First-principles data

Calculations on PbSiGe2 in Amm2 with MS1 yield a formation enthalpy of 0.22 eV/atom. Calculations on V8Ge in I4/mmm with DFT (PBEsol) yield a formation enthalpy of -0.12 eV/atom. Calculations on TaCu2 in Immm with DFT (r2SCAN) yield a formation enthalpy of 0.16 eV/atom. With PET-OMAD-S (machine-learned potential), we obtain for Ag₂TiSSe₂ in Cmc2₁, No. 36 a formation enthalpy of -0.55 eV/atom. With hybrid DFT (HSE06), we obtain for PdAg₃ in P6₃/mmc, No. 194 (remark: doubtful: it includes the strain energy of another functional's geometry) a formation enthalpy of -0.10 eV/atom. With DFT (PBEsol), we obtain for Ti6Si2BC in C2/m a formation enthalpy of -0.74 eV/atom. With DFT-LDA, we obtain for Fe₇Sn in I4/mmm, No. 139 a formation enthalpy of 0.05 eV/atom. Calculations on ordered Mo₀.₅W₀.₅SiC₂ in P3m1, No. 156 with DFT (PBEsol) yield a formation enthalpy of 0.18 eV/atom.